Calculated properties

r2SCAN+D3(BJ)-ATM predicts that Ba2La2O2S3 in C2/m has a m_e* of 0.77 mₑ.
r2SCAN+D3(BJ) predicts that CaSn2N2 in R-3m, no. 166 has a m_e* of 1.14 mₑ.
PBEsol predicts that Ca2MgPAs in Cmc21, no. 36 has a m_e* of 0.34 mₑ.
PBEsol predicts that Na3VO4 in P-43m, no. 215 (remark: doubtful) has a m_e* of 2.62 mₑ.